Calculated properties

With r2SCAN+rVV10, we obtain for the ligand transfer O* + SOCl2 → O-SOCl* + Cl*, which hands Cl to a top Zr atom (originally bonded to 6 O) on bare monoclinic ZrO2(-111) (1.33 nm² cell) (remark: the ligand ends on another atom) a d(Cl-Zr) in the product for the intended bond of 3.14 angstrom.